Simulation summary

Ag2HgGeSe4 (space group Pmn21), neutral Se vacancy by r²SCAN+rVV10 -> vacancy-induced Δμ_tot 0.00 Bohr magnetons
LaO6RhTe (space group P-31c, #163) by r2SCAN -> average volume per atom 13.7 Å³/atom
CaIn6Pd6 (space group Immm, #71) by r2SCAN -> crystal density 9.13 g/cm3, energy relative to competing phases 39 meV/atom, atomization energy per atom 3.75 eV atom⁻¹, DOS at the Fermi level 0.59 per eV per atom
Mg2O3Zn (space group I4/mmm, #139) by r2SCAN -> energy gain upon hole self-trapping 0.15 eV, single-particle level of the hole polaron measured from the VBM 1.43 eV
Bi2O6S (space group P21/c, #14) by r2SCAN -> net magnetic moment μ 0.00 μB/atom
barytocalcite BaC2CaO6, (1 0 0) surface by r²SCAN+rVV10 -> specific surface energy 0.56 J/m²
C4Hf3Ti (space group R-3m, #166) by r2SCAN -> average volume per atom 11.9 Å³/atom
LaSn2 (space group Cmcm, #63) by r²SCAN+rVV10 -> formation enthalpy -0.73 eV atom⁻¹